DFT results

When monoclinic SiGe5O12 (Cm, monoclinic) (at 1.5 GPa) is calculated with GW (G0W0 from HSE06), the computed bandgap is 7.18 eV. We ran r2SCAN on orthorhombic barium silicide (biaxially strained by +3.6% in the (100) plane, cell otherwise fixed) and found that its mean NN distance is 2.753 angstrom, its shortest Si–X distance (X in the first shell) is 2.402 angstrom and its longest Si bond length in the first coordination shell is 2.418 angstrom. When rhombohedral CoInF6 (R-3, rhombohedral) is calculated with r2SCAN, the unit-cell parameter a is 5.064 angstrom, the unit-cell parameter c is 13.94 angstrom, the density is 4.630 g/cm3 and the mean NN distance is 1.930 angstrom. We ran r2SCAN+rVV10 on orthorhombic PdIrCa (Imma, orthorhombic) and found that its density of states within about 0.2 eV of the Fermi energy is 0.508 states/eV per atom. We ran HSE06 on Ba2GaO3Br (P4/nmm) and found that its unit-cell parameter a is 4.019 angstrom, its unit-cell parameter c is 16.79 angstrom, its density is 5.785 g/cm3, its mean NN distance is 2.350 angstrom, its shortest Ba–X distance (X in the first shell) is 2.696 angstrom and its longest Ba bond length in the first coordination shell is 2.854 angstrom. When monoclinic PdHBr6 (C2/m, monoclinic) is calculated with rMS-RPBEl (remark: doubtful: it includes the strain energy of another functional's geometry), the ΔH_f is 0.04 eV/atom. When TaP (I41md) (-1.5% biaxial strain in the (100) plane) is calculated with MACE-MPA-0 (machine-learned potential), the V/N is 15.2 A^3/atom. When orthorhombic AuS2TaO7 (Cmcm, orthorhombic) is calculated with evGW@r2SCAN, the photon energy at which the absorption coefficient reaches 10 μm⁻¹ is 5.817 eV, the reflectance (589 nm) is 9.967 %, the RI at 589 nm is 1.923, the 589 nm extinction coefficient is 0.000, the RI at 193 nm is 2.514 and the 193 nm extinction coefficient is 0.286. We ran r2SCAN on trigonal Al6N2P3As (P3m1, trigonal) and found that its ΔH_f is -0.70 eV/atom. When hexagonal Pt2BaSi (P6_3/mmc, hexagonal) is calculated with HISS, the density of states within about 0.2 eV of the Fermi energy is 0.408 states/eV per atom. When cubic Pd7Nb (Fm-3m, cubic) (at 3 GPa) is calculated with r2SCAN, the V/N is 14.9 A^3/atom. We ran N12 on orthorhombic In2TlHg3Y3Mg3 (Imm2, orthorhombic) (+1.5% shear, axes [010] and [001]) and found that its density of states within about 0.4 eV of the Fermi energy is 0.336 states/eV per atom. We ran PBEsol on tetragonal Pd3CoGe2Si2 (P4mm, tetragonal) (at the lattice parameters of PtPd3Ge2Si2) (remark: doubtful: the average over energy may be far from the value at the Fermi level itself, and can even change the other way) and found that its density of states within about 0.2 eV of the Fermi energy is 0.300 states/eV per atom. We ran HSE06 on trigonal BiMgTlI6 (P312, trigonal) and found that its conduction-band effective mass is 1.15 m_0. We ran AM05 on tetragonal In3Rh2Ru (P4/mmm, tetragonal) and found that its density of states within about 0.2 eV of the Fermi energy is 0.371 states/eV per atom. When rhombohedral Rh3MnCa2 (R-3m, rhombohedral) is calculated with PBEsol, the V/N is 17.2 A^3/atom. When tetragonal Zr2Sn2O (P4/mmm, tetragonal) is calculated with LDA, the density of states within about 0.2 eV of the Fermi energy is 0.733 states/eV per atom. We ran r2SCAN on monoclinic SnIn7Pt4Rh2 (Pm, monoclinic) (uniaxial [100] strain of +1.6%) and found that its density of states within about 0.4 eV of the Fermi energy is 0.477 states/eV per atom, its total energy per atom referenced to zero strain is 0.502 meV atom⁻¹ and its σ_uniaxial (tensile > 0) is 0.499 GPa. When orthorhombic PdRu3Sc4 (Cmmm, orthorhombic) is calculated with PBEsol, the density of states within about 0.2 eV of the Fermi energy is 0.510 states/eV per atom. We ran MACE-MPA-0 (machine-learned potential) on Co2Ir4GaAl (P4/mmm) and found that its Hill shear modulus is 67.47 GPa, its modulus of elasticity (Hill average) is 186.2 GPa, its C11 is 396.4 GPa, its C12 is 136.1 GPa, its C13 is 243.3 GPa and its C33 is 289.1 GPa. When tetragonal ordered Sn0.5Ge1.5Pb3 (I-4m2, tetragonal) ((001) in-plane biaxial strain of -3%) is calculated with PET-MAD-S 1.6 (machine-learned potential), the V/N is 34.3 A^3/atom. We ran r2SCAN on Lu3O (P63/mcm) and found that its unit-cell parameter a is 5.978 angstrom, its unit-cell parameter c is 5.552 angstrom, its density is 10.46 g/cm3, its mean NN distance is 2.362 angstrom, its shortest Lu–X distance (X in the first shell) is 2.362 angstrom and its longest Lu bond length in the first coordination shell is 2.362 angstrom. When rhombohedral KClF6 (R-3m, rhombohedral) is calculated with SevenNet-0 (machine-learned potential), the ΔH_f is -1.20 eV/atom. When In4GaP4As (I-4m2) is calculated with MACE-MPA-0 (machine-learned potential), the V/N is 26.0 A^3/atom. We ran PBEsol on orthorhombic Al2Cu3Co3 (Amm2, orthorhombic) ((001) in-plane biaxial strain of +0.75%) and found that its V/N is 11.4 A^3/atom. We ran PET-OMat-S (machine-learned potential) on rhombohedral Sn4Au2Pd (R-3m, rhombohedral) and found that its Hill shear modulus is 10.35 GPa, its modulus of elasticity (Hill average) is 29.69 GPa, its C11 is 90.24 GPa, its C12 is 79.33 GPa, its C13 is 55.57 GPa and its C33 is 109.9 GPa. We ran HSE06 on V2MoO8 (C2/m) (at 4 GPa) and found that its computed smallest valence-to-conduction band gap at the same k-point is 1.911 eV. We ran r2SCAN on hexagonal neptunium mononitride (NpN) (P6_3/mmc, hexagonal) (remark: doubtful) and found that its elastic Debye temperature θ_D is 240.3 K. When monoclinic PtHf2S2Se4 (Cm, monoclinic) (uniaxial [001] strain of -1%) is calculated with OFR2, the computed smallest valence-to-conduction band gap at the same k-point is 1.054 eV. We ran LDA on tetragonal FeCaSb2 (P4/nmm, tetragonal) and found that its density of states within about 0.2 eV of the Fermi energy is 0.739 states/eV per atom, its largest on-site spin moment is 1.333 μ_B, its magneto-crystalline anisotropy energy (MAE) per volume (positive values favour an easy axis) is -0.510 MJ/m³ and its μ_orb of the most magnetic element is 0.102 μ_B. When tetragonal Al4Nb2Lu (I4/mmm, tetragonal) (biaxially strained by +3% in the (001) plane, cell otherwise fixed) is calculated with PBEsol, the density of states within about 0.2 eV of the Fermi energy is 0.534 states/eV per atom, the total energy per atom referenced to zero strain is 28.40 meV atom⁻¹ and the average in-plane stress (tensile positive) is 7.827 GPa. We ran r2SCAN on cubic Cs6TeSO8F2 (F-43m, cubic) ((111) in-plane biaxial strain of +1.5%) and found that its conduction-band effective mass is 0.89 m_0.